r2SCAN meta-GGA predicts that an In atom (neighbours O at 2.06, 2.15, 2.15 and 2.35 Å; H at 1.86 Å; nearest metal Ga at 2.92 Å; 1.86 Å from the defect) at an O vacancy holding one H (charge 0; as H on metal; the missing O was bonded to 2 In and 1 Ga; nearest metals Zn at 1.7 Å, Ga at 1.9 Å, In at 2.4 Å, In at 2.5 Å and In at 3.8 Å) in amorphous multicomponent oxide with In, Ga and Zn cations in a mole ratio of 1:2:1 (remark: a learned potential made the glass; it may ionize in a larger cell; this form is never the stable one in HSE06) has a net s spin on the atom (in its PAW sphere) of 0.060 electrons, a net p spin on the atom (in its PAW sphere) of 0.048 electrons and a net d spin on the atom (in its PAW sphere) of 0.007 electrons. ωB97M-V/SMD//B3LYP-D4 gives the aqueous cleavage of the Ta-O bond of TaO(OH)2-OTaO(OH)2 (a cluster model of Ta2O5) by NH3 (3 further explicit waters, etchant at 1 mol/L, a path on which the metal first binds the new group) (remark: this method missed its lab check; the change with temperature is unreliable; the metal has fewer neighbors than in many solids, so may react far more easily than its film; the metal may hold too few waters; ωB97M-V's barriers on metals are below measured ones; forms with a further bridge, which can be much lower, were left out) a Gibbs energy barrier at 80 °C (largest rise from the reactants or any minimum reached first) of 68.5 kJ/mol and a log10 of the Eyring rate per bond in s⁻¹ (80 °C, 1 mol/L of etchant) of 2.7. HSE06-D3(BJ)//r2SCAN+rVV10 gives MoO2Cl2 adsorbed on a full inhibitor layer of trimethoxy(propyl)silane (bound by Si(nPr)(OMe)3 + H* → SiC5H13O2* + CH4O; 1.6 per nm²) on amorphous Ta2O5 with 4.7×10¹⁴ OH/cm² (1.27 nm² of surface per supercell) (remark: not checked against measurements; one patch of a glass that a learned potential made; the slab has a lower form) a molecular adsorption energy (negative if bound) of -1.09 eV. DD-PBE0 on HSE06 geometries predicts that an interstitial iron atom (Fe_i) in diamond cubic silicon (Fd-3m, no. 227) (charge 0, spin 1, about Td symmetry, nucleus: Si with 4 Si at 2.36 Å, 5.94 Å from the atom with the most spin, mean of 12 alike) (remark: the isotropic part lacks core polarization) has an isotropic ²⁹Si hyperfine coupling a of 0.83 MHz and an axial ²⁹Si hyperfine coupling b (A∥ = a + 2b) of -0.12 MHz. DFT (PBEsol) gives P21/c HfO2 with 6.25% of the cations replaced by Ca, charge-balanced by O vacancies at 3.12% site concentration (epitaxially strained to the (111) plane of the polar phase at +2% biaxial strain, in its own lowest-energy orientation, single Hf30Ca2O62 SQS) (remark: not checked against measurements) a mean static permittivity (at fixed strain) of 18.7, a static permittivity normal to the film (at fixed strain, with its long axis at about 55° to the film's normal, its twofold axis at about 55° to the film's normal and the normal within its obtuse angle) of 19.0, a mean optical permittivity of 4.95, a lowest principal static permittivity (at fixed strain) of 15.8, a middle principal static permittivity (at fixed strain) of 19.4 and a highest principal static permittivity (at fixed strain) of 20.8. ωB97X-D3(BJ) predicts that the transition state of the gas-phase ligand exchange Ti(N(CH3)2)4 + Si2H6 → TiH(N(CH3)2)3 + CH3N(CH3)SiH2SiH3 (on the singlet potential energy surface) has a Si-N distance (forming bond) of 1.92 Å and a Si-N Mayer bond order (forming bond) of 0.65. DFT-LDA gives perovskite SrTiO3 with 4 Sr replaced by Ca in a supercell of 8 formula units ((001)-oriented film, +3% biaxial epitaxial strain, one SQS supercell, Pm symmetry, apc ≤ bpc) (remark: not checked against measurements; the perovskite cell's tilts and polarity may come from its cation order; for one orientation of the dopants; omits the quantum motion that keeps real SrTiO3 non-polar; includes local shifts around the defects) a mean polar displacement of Ti along a of 0.189 Å, a mean polar displacement of Ti along b of 0.120 Å and a mean polar displacement of Ti along c of 0.000 Å. r2SCAN meta-GGA gives an In atom (bonded to 5 O; 3.68 Å from the defect) at interstitial H (charge -1; as H on metal; nearest metals Ga at 1.6 Å, Zn at 2.0 Å, Zn at 2.4 Å, Ga at 3.1 Å and Zn at 3.1 Å) in amorphous InGaZnO4 generated with a cooling rate of 3 K/ps (remark: not checked against measurements; a learned potential made the glass; usually not the lowest form at this charge; without the cell's charged background, about 0.2 eV higher per unit of positive charge; with the core hole its sign may differ) an initial-state In 1s binding-energy shift (relative to its element's mean in the defect-free film) of 0.56 eV and an initial-state In 1s binding-energy shift (relative to the same atom without the defect) of 0.07 eV.